Calculations on the dissociative (e,2e) reaction of gas-phase C6F6 leading to neutral C6F5 and the F⁺ ion (parent molecule: hexafluorobenzene) with r²SCAN-D4//ωB97X-D3(BJ) yield a 0 K thermochemical threshold energy of 22.62 eV.
With DFT-HSE06, we obtain for the oxygen vacancy near the interface between nitrided SiO2 and the polar faces of 4H-SiC (4.6 Å into the amorphous SiO2 film, measured from interface 1 (Si-polar (0001) surface of 4H-SiC in contact with nitrided SiO2), site with 2-fold coordination to Si) (remark: one site in one model; this method missed its lab check) a one third of the trace of the 29Si hyperfine tensor A, atom with the most spin, charge state +1 of -1039.3 MHz.
Calculations on I⁻ formation from gaseous SnFI by electron-induced ion-pair dissociation, leaving SnF⁺ with B2GP-PLYP-D3(BJ)//ωB97X-D3(BJ) (remark: not checked against measurements) yield a 0 K thermochemical threshold energy of 7.15 eV.
With HSE06 on r²SCAN geometries, we obtain for an O atom (bonded to 4 In; 2.93 Å from the defect) at interstitial H (charge -1; as a hydroxyl; nearest metals In at 2.7 Å, In at 2.8 Å, In at 2.9 Å, In at 3.0 Å and Zn at 3.1 Å) in amorphous 3:1:1 indium-gallium-zinc oxide (remark: such values missed their lab check; a learned potential made the glass; metals trap two of the electrons, and in HSE06 such forms are almost never as stable as charge +1; includes a lasting rearrangement of the glass) a ¹⁷O quadrupolar coupling constant C_Q of 2.68 MHz.
With DFT-r2SCAN, we obtain for an O atom (bonded to 3 In; to 3 In and 1 Zn without the defect; 3.31 Å from the defect) at interstitial H (charge -1; as H on metal; nearest metals In at 1.8 Å, In at 2.0 Å, Ga at 3.2 Å, In at 3.3 Å and Zn at 3.5 Å) in amorphous 10:1:1 indium-gallium-zinc oxide (remark: such values missed their lab check; a learned potential made the glass; usually not the lowest form at this charge) a ¹⁷O quadrupolar coupling constant C_Q of 2.25 MHz and a η_Q of 0.65.
Calculations on a single Ta adatom at an A step (with a square microfacet) of Ru(0001) with DFT-PBEsol (remark: the same calculation in r2SCAN+rVV10 missed its lab check on metal adatoms) yield an energy change on adsorbing a free atom at the step's foot (negative if bound) of -9.660 eV.
With PBE0-D3(BJ)/SMD//B3LYP-D4, we obtain for neutral aqueous hydrolysis of the Si–O linkage in a Si(NH2)3-OSiH3 cluster representing silicon oxynitride (extra explicit H2O: 3, medium: pure water, mechanism: associative) (remark: this method missed its lab check; the change with temperature is unreliable; probably overstates the barrier, as another protonated group would leave first) a log₁₀(k_TST/s⁻¹) per bond (pure H₂O, 80 °C) of 1.2 and a log₁₀(k_TST/s⁻¹) per bond (pure H₂O, 160 °C) of 2.6.
With PBE0-D3(BJ), we obtain for gaseous ZnEt2(thf) (thf: tetrahydrofuran) a μ of 3.02 D, a highest occupied molecular orbital (HOMO) energy of -6.09 eV, a calculated HOMO-LUMO separation of 5.78 eV, a vibrational zero-point energy of 649.6 kJ mol⁻¹, a S°(298 K) of 508 J/(mol K) and a harmonic IR peak position of the most intense band of 3014 1/cm.
Calculations on the reaction Hf* + F* + C2H6(g) → Hf(C2H5)* + HF(g) at the added Hf atom (originally bonded to 6 F) on HfF4(100) slab with one more HfF4 unit (1.52 nm² surface cell) with r²SCAN+rVV10 (remark: not checked against measurements) yield an energy of reaction for ligand uptake of 2.39 eV.
Calculations on anatase TiO2 with 4 Hf for Ti in 8 formula units (one quasi-random cell, stress-free, space group P21, the ideal anatase cell's axes a ≤ b, single domain at 0 K and fixed strain) with r²SCAN+rVV10 with PBEsol's Born charges and ε∞ (remark: this method missed its lab check; the cell is polar, so this may be a frozen ferroelectric's response) yield a lowest principal static dielectric constant of 16.9, a middle eigenvalue of the static dielectric tensor of 45.4 and a static dielectric constant ε_s (largest principal component) of 74.7.
Calculations on polar orthorhombic (Pca21) Hf0.5Zr0.5O2 with Ge on 6.25% of the cation sites ((001) film at 0% biaxial strain, one quasi-random Hf15Zr15Ge2O64 cell) with DFT-r2SCAN (remark: not checked against measurements) yield a mean static dielectric constant at fixed strain of 25.5, an out-of-plane static dielectric constant at fixed strain of 28.2, a tr(ε_∞)/3 of 4.82, an ε_aa(0) at fixed strain, a being the long axis of 19.8, a strain-clamped static dielectric constant ε_bb of 28.5 and an ε_33^S (static, polar axis c) of 28.2.
Calculations on Y on Pt's site in Pt (Fm-3m) with RPBE (remark: the same calculation in PBEsol missed its lab check) yield an isotropic elastic dipole (positive for lattice expansion) of 11.7 eV.